DFT results

Q: What does r²SCAN give for AuSrTeO₆ (No. 5)?
A: The elastic constant (C46) is -10.2 GPa.

Q: What does r²SCAN give for Re₃CsO₆F₁₀ (No. 2)?
A: The elastic constant (C11) is 15.7 GPa, the elastic constant (C12) is 5.2 GPa, the elastic constant (C13) is 9.0 GPa, the elastic constant (C22) is 18.7 GPa, the elastic constant (C23) is 5.7 GPa and the elastic constant (C33) is 18.8 GPa.

Task: estimate the r²SCAN result for intermetallic La₃Fe₂ (No. 12).
Answer: elastic constant (C11) 51.1 GPa, elastic constant (C12) 24.5 GPa, elastic constant (C13) 16.3 GPa, elastic constant (C22) 38.7 GPa, elastic constant (C23) 25.1 GPa and elastic constant (C33) 48.6 GPa

Q: What does r²SCAN give for intermetallic Ba₂Mg₃ (No. 43)?
A: The elastic constant (C11) is 27.4 GPa, the elastic constant (C12) is 14.4 GPa, the elastic constant (C13) is 10.3 GPa, the elastic constant (C22) is 28.9 GPa, the elastic constant (C23) is 14.3 GPa and the elastic constant (C33) is 29.6 GPa.

Task: estimate the r²SCAN result for high-temperature monoclinic bismuth phosphate.
Answer: elastic constant (C44) 37.9 GPa, elastic constant (C55) 68.7 GPa, elastic constant (C66) 20.2 GPa, elastic constant (C15) 16.7 GPa, elastic constant (C25) 15.3 GPa and elastic constant (C35) 35.5 GPa

Q: What does r²SCAN give for intermetallic ZrTiAgAu (No. 99)?
A: The elastic constant (C11) is 163 GPa, the elastic constant (C12) is 107 GPa, the elastic constant (C13) is 101 GPa, the elastic constant (C33) is 188 GPa, the elastic constant (C44) is 74.5 GPa and the elastic constant (C66) is 83.2 GPa.

Q: What does r²SCAN give for Ca7Tl3N2 (Cmmm)?
A: The elastic constant (C11) is 84.9 GPa, the elastic constant (C12) is 26.5 GPa, the elastic constant (C13) is 32.6 GPa, the elastic constant (C22) is 67.7 GPa, the elastic constant (C23) is 35.6 GPa and the elastic constant (C33) is 86.6 GPa.

Q: What does r²SCAN+rVV10 give for NbPCl₁₀ (No. 2)?
A: The elastic constant (C45) is 2.2 GPa, the elastic constant (C46) is 0.0 GPa and the elastic constant (C56) is -0.2 GPa.